DFT results

Q: What does r2SCAN give for the (1 0 0) face of K₂LaReN₄ (I-4) (film thickness 6.1 Å)?
A: The calculated band gap is 2.4 eV.

Task: estimate the HSE06 result for Mg6SSe5 (C2/m).
Answer: calculated band gap 2.8 eV

Q: What does HSE06 give for the (0 1 0) face of Al₂BAs₃ (Imm2) (film thickness 5.7 Å)?
A: The calculated band gap is 0.7 eV.

Q: What does r2SCAN give for Sr₈Ir₄Co₃Pt (R3m)?
A: The calculated band gap is 0.0 eV.

Task: estimate the PBEsol+DMFT result for Ni₄Mn₃Fe (I4/mmm).
Answer: calculated band gap 0.0 eV

Q: What does B1WC give for NaCl-type SrO?
A: The calculated band gap is 4.6 eV.
Measurements on it find a band gap of 5.8 eV.

Task: estimate the HSE06 result for a (110)-oriented slab of Sc₂Au₃Ag (ca. 12 Å thick).
Answer: calculated band gap 0.0 eV

Q: What does WC give for Nb (Im-3m)?
A: The calculated band gap is 0.0 eV.
In the lab, it shows a band gap of 0 eV (a metal, no gap).

Task: estimate the HSE06 result for the (0 1 0) face of Zr₂O (Pnnm) (film thickness 8.5 Å).
Answer: calculated band gap 0.0 eV

Task: estimate the HSE06 result for the (1 0 1) face of TlAlPo₂ (I4/mcm) (film thickness 10.7 Å).
Answer: calculated band gap 1.2 eV

Q: What does r2SCAN give for Ti₄CoZn₃ (P4/mmm)?
A: The calculated band gap is 0.0 eV.

Q: What does HSE06 give for the (100) surface of SrAu2ZnGa (I-4m2) (8.6 Å film)?
A: The calculated band gap is 0.0 eV.

Task: estimate the HSE06 result for LiCuNb₂Se₆ (R3).
Answer: calculated band gap 0.7 eV

Task: estimate the HSE12s result for Cs₃RbCd₂Pb₂ (Pm).
Answer: calculated band gap 0.5 eV

Q: What does HSE06 give for Mg₄SeSTe₂ (I-4)?
A: The calculated band gap is 3.3 eV.

Task: estimate the HSE06 result for the (1 0 0) face of Mg₂HgZnSe₄ (I-42m) (film thickness 14.8 Å).
Answer: calculated band gap 2.2 eV

Task: estimate the HSE06 result for the (1 1 1) face of Sc₆Si₂C (Fm-3m) (film thickness 20.0 Å).
Answer: calculated band gap 0.0 eV

Task: estimate the HSE06 result for the (001) surface of KTiPSe5 (C2/m) (13.1 Å film).
Answer: calculated band gap 1.9 eV

Task: estimate the HSE12s result for the (1 0 0) face of PbTi₂O₅ (Pmmn) (film thickness 3.7 Å).
Answer: calculated band gap 5.3 eV

Q: What does r²SCAN+SOC give for the (11-20) face of PtB (P-3m1) (film thickness 4.6 Å)?
A: The calculated band gap is 0.0 eV.

Task: estimate the r2SCAN result for the (1 1 0) face of ScAu (Pm-3m) (film thickness 14.2 Å).
Answer: calculated band gap 0.0 eV
As measured, bulk ScAu (CsCl type, Pm-3m) has a band gap of 0 eV (a metal, no gap).

Q: What does PBEsol give for the (1 1 0) face of Nb₂CrMn (Fm-3m) (film thickness 8.6 Å)?
A: The calculated band gap is 0.0 eV.

Q: What does HSE06 give for roterbärite (CuPdBiSe₃) (remark: doubtful: the k-points may have missed a band edge, or a crossing of bands)?
A: The calculated band gap is 1.2 eV.

Q: What does r²SCAN+rVV10 give for SnPtSSe₃ (Cm)?
A: The calculated band gap is 0.6 eV.

Q: What does TASK give for a free-standing 2D crystal of Cu₂SnCl₆ (R3) (2L)?
A: The calculated band gap is 1.3 eV.

Task: estimate the HSE06 result for Zr₅CdPb₃ (P6₃/mcm).
Answer: calculated band gap 0.0 eV

Task: estimate the HISS result for the (1 0 0) face of Rb₂NaMnF₆ (I4/mmm) (film thickness 8.8 Å).
Answer: calculated band gap 4.9 eV

Task: estimate the PBEsol result for the (0 0 1) face of Fe₃Pt₄Ni₂ (C2/m) (film thickness 7.6 Å).
Answer: calculated band gap 0.0 eV

Task: estimate the PBEsol+D3 result for the (0 1 0) face of Bi₄S₅Se (C2/m) (film thickness 4.0 Å).
Answer: calculated band gap 1.2 eV

Task: estimate the r2SCAN result for CdIn₂SnAs₄ (I-42m).
Answer: calculated band gap 0.0 eV

Task: estimate the r²SCAN+D3(BJ) result for Ca₃RhIn₃Ge₂ (P-62m).
Answer: calculated band gap 0.0 eV

Q: What does HSE06 give for BaAu2GeS2Se2 (P21212)?
A: The calculated band gap is 1.7 eV.